First-principles data

an O vacancy near the interface of amorphous HfO2 on monolayer WSe2, 5.0 Å into the amorphous HfO2 from interface 2, at a site bonded to 3 Hf by HISS (remark: one site in one model; one charge is only metastable; the same calculation in HSE06 missed its lab check) => CTL (+1/0) referenced to the VBM of single-layer WSe<sub>2</sub> 1.83 eV